First-principles data

Crystal  Space group  Case  measured  Method  Remark  Surface energy [J/m2]
Nb2Ta2Ti  C2/m, #12  (100) surface, 6.7 Å film  -  r²SCAN+SOC  -  2.90
Al5CoTaTi3  P4mm, #99  (110) surface, 7.9 Å film  -  EAM (force field)  -  1.19
SiO2  R32  (10-10) surface, 4.6 Å film  SiO2 (quartz, P3121): surface energy = 1.03 J/m² (single crystal, (10-10) face, fracture surface energy)  PET-MAD-S 1.6 (machine-learned potential)  -  1.20
ordered CdS0.6Te0.4  Imm2, #44  (100) surface, 4.3 Å film  -  r2SCAN  -  0.29
MgNSc2  P63/mmc, #194  (11-20) surface, 6.4 Å film  -  PET-OMat-S (machine-learned potential)  -  1.12
Co3Si4Zr2  Cmce, #64  (110) surface, 4.8 Å film  -  LDA  doubtful: it includes the strain energy of another functional's geometry  2.56
TaAlN2  P3m1  (11-20) surface, 9.3 Å film  -  r2SCAN  -  1.12
AuSbSn2  R3m, #160  (11-20) surface, 6.2 Å film  -  r2SCAN  -  0.44